Relaxed structures from a DFT study of these cases:
- a regular Ge-Ge bond with added 2 H near the interface of GeO2 on Ge(001)
- a regular Ge-Ge bond near the interface of GeO2 on Ge(001)

They can include metastable forms and reference structures, such as a clean host or a free molecule. Learned potentials proposed many of the starting structures, and made any amorphous part.

A periodic cell (Ge124H8O63, charge +1, net moment 1 μB), relaxed in r2SCAN:
195
Lattice="11.3532 0 0 0 11.3532 0 0.4811 -0.3806 28.5721" pbc="T T T"
O 5.022 4.813 0.112
H 4.37 9.25 0.051
O 5.807 0.547 0.599
O 3.179 2.811 0.83
O 8.59 8.211 0.796
H 11.164 5.411 1.02
Ge 7.229 1.352 1.31
Ge 2.039 7.411 1.271
Ge 9.774 9.456 1.304
Ge 1.98 1.632 1.427
Ge 4.298 4.012 1.513
Ge 10.196 4.34 1.517
Ge 3.875 9.141 1.474
Ge 7.464 7.087 1.652
Ge 2.955 5.62 2.75
Ge 0.211 8.375 2.656
Ge 3.068 11.155 2.692
Ge 8.622 11.173 2.655
Ge 0.192 2.733 2.751
Ge 5.934 2.769 2.837
Ge 5.747 8.335 2.853
Ge 8.758 5.571 3.02
Ge 4.503 1.232 4.147
Ge 10.091 1.245 4.088
Ge 1.541 9.861 4.141
Ge 1.566 4.176 4.187
Ge 7.2 9.838 4.163
Ge 7.279 4.149 4.316
Ge 4.414 6.889 4.275
Ge 10.23 7.022 4.258
Ge 3.037 2.702 5.536
Ge 8.728 2.668 5.609
Ge 2.977 8.404 5.585
Ge 8.689 8.432 5.571
Ge 0.137 11.238 5.594
Ge 5.831 5.527 5.717
Ge 0.217 5.563 5.688
Ge 5.867 11.232 5.662
Ge 1.594 1.311 6.977
Ge 10.125 4.115 7.035
Ge 7.288 7.002 7.02
Ge 4.418 9.8 7.021
Ge 10.082 9.826 7.03
Ge 7.301 1.285 7.055
Ge 4.413 4.08 7.062
Ge 1.622 6.985 7.072
Ge 3.004 -0.112 8.421
Ge 8.691 5.557 8.428
Ge 0.157 8.399 8.448
Ge 0.203 2.709 8.458
Ge 5.862 2.69 8.469
Ge 3.027 5.541 8.486
Ge 5.856 8.397 8.459
Ge 8.697 11.224 8.496
Ge 7.278 4.144 9.845
Ge 1.596 9.816 9.835
Ge 4.427 1.28 9.868
Ge 10.144 1.284 9.882
Ge 1.602 4.124 9.902
Ge 4.455 6.966 9.886
Ge 10.093 6.972 9.86
Ge 7.26 9.812 9.902
Ge 0.214 -0.149 11.303
Ge 5.822 -0.126 11.319
Ge 3.037 2.697 11.325
Ge 8.715 2.74 11.254
Ge 5.863 5.527 11.301
Ge 11.523 5.573 11.286
Ge 3.015 8.415 11.274
Ge 8.682 8.378 11.318
Ge 7.269 1.346 12.646
Ge 1.644 1.238 12.737
Ge 4.454 4.127 12.748
Ge 10.121 4.142 12.689
Ge 1.596 7.002 12.68
Ge 7.239 6.955 12.723
Ge 4.386 9.824 12.749
Ge 10.157 9.775 12.71
Ge 8.691 -0.101 13.995
Ge 11.573 2.705 14.066
Ge 8.68 5.536 14.119
Ge 2.993 5.582 14.105
Ge 5.757 8.346 14.135
Ge 5.878 2.692 14.18
Ge 11.563 8.354 14.196
Ge 3.01 -0.152 14.293
Ge 7.261 9.812 15.329
Ge 10.124 1.274 15.404
Ge 1.652 4.101 15.494
Ge 10.147 6.848 15.546
Ge 7.276 4.161 15.58
Ge 4.273 7.019 15.633
Ge 4.537 1.244 15.677
Ge 1.548 9.765 15.75
H 10.143 9.717 16.527
Ge 8.99 8.708 16.566
Ge 8.966 2.885 16.812
Ge 0.301 0.186 16.919
Ge 3.379 3.052 16.946
Ge 11.38 5.23 16.909
Ge 5.67 5.481 16.905
Ge 6.04 11.112 16.938
Ge 2.965 8.405 17.312
H 1.359 1.173 17.403
O 10.19 4.012 17.378
O 4.524 4.278 17.543
H 6.975 0.6 17.803
H 0.626 5.668 18.223
O 6.4 6.446 18.202
O 8.36 8.73 18.222
O 10.577 -0.105 18.321
O 8.456 2.16 18.348
O 2.61 2.519 18.442
Ge 4.72 9.718 18.433
O 2.115 7.452 18.615
O 10.706 7.495 19.339
O 3.949 11.079 19.267
O 6.731 3.898 19.586
Ge 9.203 8.351 19.704
O 5.53 8.741 19.68
O 1.097 9.769 19.73
Ge 6.378 7.214 19.785
Ge 0.973 8.025 19.831
Ge 8.242 3.019 19.851
Ge 11.007 10.754 19.933
Ge 2.622 2.985 20.124
O 9.619 4.021 20.197
O 3.851 4.185 20.385
O 1.106 3.765 20.45
O 7.979 7.41 20.502
O 9.687 9.789 20.584
Ge 5.524 4.411 20.771
Ge 3.959 0.234 20.93
O 11.407 0.758 20.921
O 5.644 6.14 20.968
O 2.816 1.539 21.078
O 8.047 1.896 21.171
O 5.582 0.738 21.329
Ge 10.954 3.91 21.318
O 1.267 7.6 21.499
O 3.511 10.219 21.902
Ge 6.585 1.911 22.137
O 10.896 5.448 22.091
O 5.923 3.535 22.232
Ge 11.211 1.097 22.63
O 10.695 2.761 22.6
O 5.706 8.412 22.591
Ge 0.443 6.739 22.798
O 10.035 -0.012 23.233
Ge 4.435 9.491 23.187
O 3.405 2.801 23.577
O 10.47 7.57 23.634
O 1.27 0.954 23.656
O 7.726 6.422 23.721
O 7.009 1.502 23.76
Ge 6.136 7.176 23.787
O 1.721 6.244 23.892
H 3.931 3.501 23.985
O 4.693 6.139 23.972
O 3.238 8.621 24.114
O 5.036 10.823 24.151
Ge 2.102 2.198 24.565
Ge 9.262 6.726 24.618
Ge 3.204 6.931 24.552
Ge 6.576 0.078 24.663
O 7.939 10.332 24.651
Ge 9.538 -0.288 24.894
O 1.013 3.524 24.876
O 10.066 5.242 25.102
O 6.046 8.236 25.194
O 10.518 9.783 25.542
H 9.523 0.964 25.745
O 2.812 1.466 25.985
Ge 11.258 4.293 25.966
O 8.762 7.627 26.051
O 6.426 0.662 26.308
O 3.098 6.705 26.288
Ge 7.116 8.009 26.542
O 1.739 10.125 26.512
O 10.396 2.989 26.778
O 11.793 7.7 26.922
Ge 11.537 9.423 26.884
Ge 2.668 0.124 27.073
O 0.876 5.078 27.206
O 6.407 6.599 27.288
Ge 1.738 6.609 27.413
O 6.926 9.442 27.53
O 4.208 10.765 27.506
O 8.132 4.334 27.643
Ge 5.95 10.921 27.569
Ge 9.373 3.208 28.194
Ge 6.965 5.395 28.43
O 10.812 9.904 28.412
O 1.783 0.657 28.49
O 8.621 1.636 28.515

A periodic cell (Ge124H8O63, charge +2), relaxed in r2SCAN:
195
Lattice="11.3532 0 0 0 11.3532 0 0.4811 -0.3806 28.5721" pbc="T T T"
H 4.38 9.241 0.041
O 5.027 4.808 0.106
O 5.812 0.538 0.599
O 3.18 2.81 0.831
O 8.59 8.211 0.795
H 11.17 5.412 1.017
Ge 7.23 1.352 1.295
Ge 2.037 7.406 1.252
Ge 9.776 9.457 1.29
Ge 1.978 1.63 1.414
Ge 4.301 4.012 1.503
Ge 10.196 4.339 1.498
Ge 3.877 9.135 1.46
Ge 7.464 7.082 1.637
Ge 0.216 8.372 2.65
Ge 0.19 2.735 2.742
Ge 2.953 5.625 2.745
Ge 3.072 11.151 2.681
Ge 8.627 11.176 2.652
Ge 5.937 2.766 2.834
Ge 5.749 8.335 2.845
Ge 8.761 5.566 3.009
Ge 4.505 1.228 4.134
Ge 10.095 1.246 4.079
Ge 7.202 9.839 4.149
Ge 1.544 9.859 4.13
Ge 1.567 4.174 4.173
Ge 10.23 7.019 4.243
Ge 7.282 4.148 4.307
Ge 4.418 6.888 4.266
Ge 3.039 2.702 5.533
Ge 8.733 2.667 5.609
Ge 2.978 8.404 5.583
Ge 8.691 8.43 5.568
Ge 0.141 11.236 5.59
Ge 5.834 5.527 5.714
Ge 0.221 5.565 5.684
Ge 5.868 11.229 5.659
Ge 1.596 1.31 6.97
Ge 7.302 1.284 7.047
Ge 10.13 4.116 7.027
Ge 7.291 7.001 7.013
Ge 4.42 9.799 7.014
Ge 10.085 9.826 7.021
Ge 4.416 4.08 7.054
Ge 1.625 6.985 7.065
Ge 3.006 -0.112 8.424
Ge 8.696 5.558 8.432
Ge 0.206 2.708 8.46
Ge 5.864 2.69 8.471
Ge 3.029 5.54 8.488
Ge 0.159 8.4 8.45
Ge 5.859 8.396 8.461
Ge 8.7 11.222 8.497
Ge 7.28 4.145 9.841
Ge 1.597 9.817 9.832
Ge 4.429 1.28 9.865
Ge 10.146 1.283 9.878
Ge 1.604 4.124 9.898
Ge 4.456 6.968 9.883
Ge 10.096 6.974 9.858
Ge 7.263 9.811 9.899
Ge 0.216 -0.147 11.311
Ge 5.824 -0.126 11.325
Ge 3.039 2.697 11.332
Ge 8.715 2.739 11.261
Ge 5.867 5.53 11.307
Ge 11.526 5.572 11.293
Ge 3.016 8.416 11.282
Ge 8.686 8.38 11.327
Ge 7.272 1.343 12.648
Ge 1.65 1.237 12.74
Ge 4.457 4.128 12.747
Ge 10.122 4.142 12.689
Ge 1.596 7.004 12.683
Ge 7.241 6.959 12.726
Ge 10.163 9.775 12.713
Ge 4.387 9.826 12.751
Ge 8.692 -0.103 14.011
Ge 11.575 2.706 14.079
Ge 8.684 5.537 14.13
Ge 2.996 5.583 14.117
Ge 5.758 8.347 14.147
Ge 5.879 2.692 14.188
Ge 11.567 8.355 14.21
Ge 3.012 -0.152 14.306
Ge 7.257 9.815 15.34
Ge 10.128 1.273 15.41
Ge 1.65 4.106 15.499
Ge 7.275 4.163 15.58
Ge 10.148 6.852 15.555
Ge 4.271 7.026 15.638
Ge 4.54 1.245 15.682
Ge 1.549 9.769 15.758
H 10.144 9.719 16.531
Ge 8.989 8.713 16.582
Ge 8.964 2.884 16.826
Ge 0.299 0.19 16.943
Ge 11.38 5.234 16.928
Ge 5.674 5.486 16.92
Ge 3.379 3.056 16.958
Ge 6.04 11.116 16.953
Ge 2.966 8.41 17.33
H 1.359 1.171 17.434
O 10.188 4.014 17.375
O 4.523 4.284 17.543
H 6.978 0.61 17.809
H 0.626 5.658 18.245
O 6.394 6.46 18.208
O 8.361 8.729 18.234
O 10.565 -0.113 18.328
O 8.446 2.164 18.354
O 2.61 2.52 18.447
Ge 4.722 9.723 18.453
O 2.109 7.452 18.615
O 10.706 7.493 19.338
O 3.948 11.087 19.272
O 6.731 3.91 19.591
Ge 9.205 8.345 19.717
O 5.535 8.746 19.692
O 1.093 9.771 19.722
Ge 6.377 7.216 19.801
Ge 0.97 8.027 19.838
Ge 8.237 3.025 19.861
Ge 11.001 10.752 19.944
Ge 2.618 2.987 20.133
O 9.623 4.02 20.189
O 1.103 3.771 20.442
O 3.853 4.182 20.381
O 7.981 7.402 20.51
O 9.688 9.781 20.597
Ge 5.522 4.412 20.781
Ge 3.954 0.239 20.94
O 11.4 0.761 20.923
O 5.634 6.142 20.975
O 2.801 1.537 21.08
O 8.044 1.9 21.177
O 5.577 0.75 21.327
Ge 10.953 3.915 21.317
O 1.268 7.609 21.505
O 3.509 10.217 21.901
Ge 6.582 1.914 22.145
O 10.894 5.459 22.078
O 5.923 3.539 22.241
Ge 11.204 1.102 22.633
O 10.698 2.769 22.601
O 5.703 8.411 22.587
Ge 0.44 6.743 22.799
O 10.022 -0.002 23.232
Ge 4.432 9.489 23.186
O 3.411 2.789 23.57
O 10.465 7.572 23.633
O 1.264 0.951 23.658
O 7.722 6.42 23.717
O 7.008 1.501 23.765
Ge 6.133 7.173 23.781
O 1.715 6.243 23.894
H 3.939 3.487 23.977
O 4.691 6.135 23.968
O 3.235 8.619 24.112
O 5.032 10.822 24.15
Ge 3.202 6.928 24.546
Ge 2.105 2.193 24.558
Ge 9.258 6.724 24.612
Ge 6.572 0.075 24.663
O 7.934 10.328 24.657
Ge 9.532 -0.287 24.893
O 1.027 3.528 24.87
O 10.066 5.24 25.092
O 6.04 8.235 25.188
O 10.52 9.784 25.533
H 9.517 0.959 25.751
O 2.814 1.461 25.981
Ge 11.26 4.29 25.95
O 8.759 7.621 26.05
O 6.419 0.661 26.308
O 3.095 6.704 26.284
Ge 7.113 8.01 26.532
O 1.745 10.111 26.515
O 10.399 2.983 26.763
O 11.782 7.698 26.93
Ge 11.536 9.422 26.874
Ge 2.668 0.12 27.065
O 0.868 5.074 27.203
O 6.399 6.602 27.283
Ge 1.73 6.604 27.396
O 6.921 9.437 27.53
O 4.204 10.768 27.526
O 8.134 4.334 27.628
Ge 5.947 10.916 27.565
Ge 9.374 3.207 28.173
Ge 6.966 5.393 28.411
O 10.811 9.908 28.404
O 1.78 0.657 28.482
O 8.621 1.637 28.505

A periodic cell (Ge124H8O63), relaxed in r2SCAN:
195
Lattice="11.3532 0 0 0 11.3532 0 0.4811 -0.3806 28.5721" pbc="T T T"
O 1.297 1.003 -0.002
O 5.012 4.824 0.124
H 4.344 9.317 0.052
O 5.802 0.549 0.585
O 3.169 2.816 0.841
O 8.602 8.232 0.785
H 11.168 5.415 1.037
Ge 7.219 1.355 1.317
Ge 2.045 7.427 1.277
Ge 9.788 9.472 1.316
Ge 1.982 1.646 1.485
Ge 4.29 4.019 1.527
Ge 10.195 4.347 1.528
Ge 3.875 9.171 1.482
Ge 7.471 7.115 1.65
Ge 0.214 8.39 2.658
Ge 3.073 11.171 2.724
Ge 8.625 11.183 2.653
Ge 0.189 2.751 2.776
Ge 5.93 2.779 2.836
Ge 2.957 5.631 2.753
Ge 5.754 8.356 2.85
Ge 8.755 5.591 3.017
Ge 10.088 1.256 4.098
Ge 4.513 1.247 4.169
Ge 1.567 4.198 4.205
Ge 7.214 9.847 4.174
Ge 1.542 9.87 4.157
Ge 7.278 4.164 4.314
Ge 4.418 6.907 4.274
Ge 10.23 7.037 4.26
Ge 3.041 2.72 5.538
Ge 8.726 2.686 5.602
Ge 2.984 8.417 5.583
Ge 8.702 8.442 5.581
Ge 0.138 11.252 5.597
Ge 5.835 5.542 5.712
Ge 0.213 5.587 5.686
Ge 5.887 11.246 5.657
Ge 1.6 1.326 6.982
Ge 10.123 4.135 7.027
Ge 7.295 7.006 7.03
Ge 4.439 9.813 7.009
Ge 10.099 9.84 7.045
Ge 7.313 1.299 7.058
Ge 4.418 4.097 7.066
Ge 1.62 7.005 7.071
Ge 3.038 -0.094 8.396
Ge 0.203 2.739 8.435
Ge 8.694 5.552 8.434
Ge 5.86 8.41 8.448
Ge 8.708 -0.109 8.49
Ge 5.871 2.698 8.458
Ge 3.017 5.559 8.468
Ge 0.187 8.426 8.46
Ge 10.099 6.991 9.845
Ge 1.666 9.843 9.839
Ge 4.432 1.302 9.872
Ge 10.156 1.321 9.867
Ge 1.597 4.144 9.895
Ge 7.282 4.123 9.86
Ge 4.442 6.979 9.867
Ge 7.264 9.831 9.891
Ge 0.286 -0.073 11.231
Ge 5.822 5.513 11.244
Ge 5.835 -0.107 11.309
Ge 3.031 2.719 11.312
Ge 8.714 2.715 11.287
Ge 11.528 5.602 11.267
Ge 3.071 8.44 11.307
Ge 8.681 8.392 11.284
Ge 7.188 6.937 12.635
Ge 10.238 9.834 12.559
Ge 7.279 1.288 12.71
Ge 4.44 4.129 12.745
Ge 10.131 4.164 12.672
Ge 1.619 7.012 12.677
Ge 1.667 1.279 12.767
Ge 4.477 9.849 12.814
Ge 8.631 5.568 14.021
Ge 8.776 11.142 13.968
Ge 11.577 2.776 14.073
Ge 3 5.616 14.116
Ge 11.531 8.412 14.091
Ge 5.863 2.703 14.175
Ge 5.887 8.353 14.197
Ge 3.021 -0.156 14.309
Ge 7.971 9.17 15.242
Ge 10.092 1.32 15.356
Ge 9.798 7.238 15.36
Ge 1.499 4.313 15.541
Ge 7.201 4.251 15.536
Ge 4.283 7.074 15.64
Ge 4.457 1.34 15.693
Ge 1.486 9.758 15.716
Ge 8.864 2.945 16.703
Ge 0.376 0.31 16.804
Ge 11.049 5.53 16.816
H 1.556 1.282 16.863
Ge 3.26 3.179 16.962
Ge 5.633 5.553 16.95
O 10.015 4.163 17.238
Ge 2.853 8.391 17.271
Ge 7.855 10.394 17.253
H 9.085 -0.112 17.512
Ge 5.749 0.174 17.472
O 4.497 4.319 17.55
O 8.358 2.203 18.241
H 11.599 5.833 18.189
O 6.34 6.487 18.294
O 10.978 0.413 18.428
O 7.927 9.035 18.415
O 2.654 2.517 18.494
O 1.927 7.345 18.465
H 5.797 1.212 18.596
Ge 4.438 9.77 18.559
O 10.433 7.647 19.211
O 1.046 9.665 19.487
O 3.534 10.983 19.49
O 6.718 3.966 19.57
Ge 0.771 7.952 19.656
Ge 9.031 8.614 19.694
Ge 8.191 3.016 19.772
Ge 6.299 7.325 19.843
O 5.245 8.721 19.761
Ge 11.183 10.847 19.887
Ge 2.649 3.097 20.137
O 9.631 3.926 20.127
O 3.837 4.355 20.347
O 1.106 3.841 20.447
O 9.694 10.07 20.423
O 7.889 7.63 20.572
Ge 5.52 4.474 20.766
O 7.952 1.848 21.05
Ge 3.82 0.281 21.071
O 0.476 0.543 21.09
O 5.721 6.182 21.071
O 2.937 1.771 21.229
Ge 10.933 3.855 21.287
O 1.044 7.543 21.333
O 5.521 0.616 21.359
Ge 6.522 1.865 22.064
O 10.781 5.352 22.134
O 5.852 3.482 22.168
O 3.325 10.376 22.162
O 10.685 2.637 22.502
O 5.569 8.491 22.603
Ge 11.348 1.036 22.691
Ge 11.671 6.717 22.71
O 10.156 -0.081 23.25
Ge 4.339 9.552 23.314
O 10.361 7.566 23.552
O 6.986 1.505 23.692
O 3.433 2.955 23.733
O 7.63 6.434 23.652
Ge 6.038 7.188 23.715
O 1.342 1.038 23.799
O 1.644 6.293 23.77
O 4.6 6.142 23.89
H 3.954 3.648 24.157
O 3.171 8.632 24.23
O 5.01 10.839 24.291
Ge 3.115 6.911 24.513
Ge 9.161 6.733 24.557
O 7.931 10.359 24.589
Ge 6.581 0.117 24.662
Ge 2.108 2.34 24.677
Ge 9.54 -0.296 24.88
O 0.947 3.629 24.869
O 9.963 5.261 25.075
O 5.962 8.198 25.163
O 10.429 9.755 25.606
H 9.515 0.981 25.693
Ge 11.164 4.35 25.967
O 8.677 7.624 25.995
O 2.77 1.673 26.152
O 3.031 6.535 26.222
O 6.485 0.71 26.309
O 1.662 10.332 26.414
Ge 7.04 8.005 26.506
O 10.344 3.012 26.764
O 0.539 7.789 26.86
Ge 11.556 9.493 26.883
Ge 2.65 0.227 27.107
O 0.725 5.152 27.237
O 6.359 6.611 27.302
Ge 1.723 6.608 27.413
O 4.194 10.827 27.45
O 6.872 9.459 27.465
Ge 5.939 10.962 27.544
O 8.116 4.356 27.661
Ge 9.355 3.224 28.209
Ge 6.947 5.417 28.445
O 10.865 9.923 28.438
O 8.61 1.649 28.523

A periodic cell (Ge124H8O63), relaxed in r2SCAN:
195
Lattice="11.3532 0 0 0 11.3532 0 0.4811 -0.3806 28.5721" pbc="T T T"
O 5.019 4.815 0.117
H 4.363 9.259 0.061
O 5.803 0.554 0.598
O 3.177 2.811 0.828
O 8.589 8.21 0.796
H 11.158 5.409 1.022
Ge 7.228 1.352 1.323
Ge 2.041 7.417 1.288
Ge 9.772 9.456 1.316
Ge 1.982 1.634 1.44
Ge 4.295 4.012 1.521
Ge 10.196 4.339 1.534
Ge 3.875 9.147 1.488
Ge 7.464 7.092 1.666
Ge 0.207 8.379 2.662
Ge 3.066 11.159 2.704
Ge 8.618 11.17 2.66
Ge 0.195 2.731 2.76
Ge 5.931 2.772 2.84
Ge 2.956 5.616 2.754
Ge 5.746 8.336 2.862
Ge 8.757 5.575 3.03
Ge 10.088 1.245 4.097
Ge 4.502 1.235 4.162
Ge 1.566 4.177 4.2
Ge 7.199 9.838 4.178
Ge 1.539 9.862 4.153
Ge 7.276 4.15 4.326
Ge 4.41 6.89 4.284
Ge 10.229 7.025 4.272
Ge 3.036 2.704 5.539
Ge 8.725 2.67 5.611
Ge 2.976 8.405 5.588
Ge 8.689 8.434 5.575
Ge 0.133 11.24 5.598
Ge 5.829 5.527 5.72
Ge 0.215 5.563 5.692
Ge 5.866 11.235 5.666
Ge 1.593 1.313 6.986
Ge 10.121 4.115 7.043
Ge 7.286 7.004 7.027
Ge 4.417 9.802 7.03
Ge 10.081 9.827 7.04
Ge 7.301 1.288 7.065
Ge 4.411 4.081 7.07
Ge 1.62 6.986 7.08
Ge 3.002 -0.111 8.42
Ge 8.688 5.557 8.426
Ge 0.156 8.399 8.446
Ge 0.2 2.711 8.456
Ge 5.861 2.692 8.468
Ge 3.024 5.543 8.485
Ge 5.854 8.399 8.458
Ge 8.695 11.228 8.495
Ge 7.277 4.145 9.85
Ge 1.595 9.815 9.839
Ge 4.425 1.282 9.872
Ge 10.144 1.286 9.887
Ge 1.6 4.125 9.906
Ge 4.455 6.965 9.891
Ge 10.091 6.971 9.863
Ge 7.259 9.814 9.906
Ge 8.715 2.742 11.247
Ge 0.212 -0.15 11.296
Ge 5.821 -0.124 11.312
Ge 3.035 2.698 11.319
Ge 5.86 5.526 11.296
Ge 11.52 5.574 11.279
Ge 3.015 8.415 11.266
Ge 8.679 8.377 11.309
Ge 7.267 1.351 12.644
Ge 1.639 1.241 12.735
Ge 4.451 4.127 12.75
Ge 10.12 4.144 12.69
Ge 1.596 7.001 12.678
Ge 7.237 6.953 12.722
Ge 4.385 9.824 12.748
Ge 10.152 9.777 12.707
Ge 8.69 -0.098 13.98
Ge 11.571 2.706 14.054
Ge 8.675 5.536 14.108
Ge 2.989 5.582 14.094
Ge 5.756 8.346 14.123
Ge 5.876 2.693 14.17
Ge 11.559 8.354 14.182
Ge 3.008 -0.152 14.28
Ge 7.266 9.81 15.318
Ge 10.12 1.276 15.397
Ge 1.654 4.096 15.49
Ge 10.147 6.844 15.537
Ge 7.276 4.159 15.58
Ge 4.276 7.012 15.628
Ge 4.534 1.243 15.672
Ge 1.548 9.761 15.742
H 10.141 9.714 16.526
Ge 8.99 8.702 16.551
Ge 8.969 2.886 16.8
Ge 0.303 0.182 16.894
Ge 3.381 3.048 16.933
Ge 11.379 5.227 16.89
Ge 5.668 5.474 16.89
Ge 6.04 11.109 16.922
Ge 2.965 8.4 17.294
H 1.362 1.173 17.368
O 10.19 4.011 17.383
O 4.524 4.272 17.544
H 6.97 0.592 17.797
H 0.622 5.678 18.202
O 6.406 6.43 18.198
O 8.357 8.726 18.212
O 10.589 -0.093 18.314
O 8.464 2.157 18.342
O 2.617 2.513 18.438
Ge 4.719 9.713 18.414
O 2.122 7.452 18.615
O 10.705 7.495 19.341
O 3.951 11.07 19.263
O 6.728 3.887 19.582
Ge 9.202 8.355 19.692
O 5.525 8.735 19.668
O 1.101 9.767 19.735
Ge 8.243 3.013 19.84
Ge 6.38 7.211 19.77
Ge 0.976 8.023 19.823
Ge 11.011 10.756 19.921
Ge 2.626 2.982 20.114
O 9.613 4.024 20.205
O 3.846 4.189 20.393
O 1.107 3.755 20.451
O 7.978 7.418 20.496
O 9.686 9.795 20.57
Ge 5.524 4.411 20.763
Ge 3.962 0.228 20.922
O 11.414 0.752 20.921
O 5.652 6.138 20.963
O 2.827 1.541 21.076
O 8.048 1.893 21.165
O 5.586 0.727 21.334
Ge 10.954 3.904 21.316
O 1.267 7.595 21.494
O 3.511 10.221 21.906
Ge 6.586 1.909 22.13
O 10.902 5.438 22.099
O 5.921 3.532 22.226
Ge 11.216 1.092 22.627
O 10.694 2.755 22.598
O 5.708 8.414 22.596
Ge 0.447 6.736 22.794
O 10.043 -0.018 23.235
Ge 4.436 9.493 23.188
O 3.401 2.808 23.587
O 10.472 7.566 23.633
O 1.274 0.956 23.656
O 7.728 6.423 23.724
O 7.009 1.504 23.756
Ge 6.139 7.178 23.791
O 1.726 6.245 23.889
H 3.923 3.511 23.993
O 4.695 6.141 23.975
O 3.24 8.623 24.116
O 5.039 10.823 24.154
Ge 2.097 2.2 24.572
Ge 9.265 6.727 24.621
Ge 3.205 6.932 24.558
O 7.942 10.335 24.647
Ge 6.579 0.081 24.663
Ge 9.542 -0.289 24.896
O 1.003 3.522 24.881
O 10.064 5.243 25.109
O 6.05 8.236 25.199
O 10.518 9.783 25.548
H 9.526 0.966 25.744
O 2.807 1.471 25.993
Ge 11.255 4.295 25.978
O 8.764 7.631 26.05
O 6.433 0.664 26.308
O 3.1 6.703 26.291
Ge 7.119 8.008 26.55
O 1.734 10.135 26.509
O 10.393 2.993 26.79
O 11.804 7.701 26.912
Ge 11.538 9.423 26.892
Ge 2.669 0.127 27.082
O 0.882 5.082 27.208
O 6.415 6.595 27.292
Ge 1.745 6.613 27.428
O 6.932 9.447 27.529
O 4.213 10.762 27.487
Ge 5.953 10.924 27.573
O 8.132 4.335 27.656
Ge 9.372 3.209 28.213
Ge 6.965 5.395 28.447
O 10.812 9.9 28.417
O 1.787 0.653 28.5
O 8.62 1.635 28.522
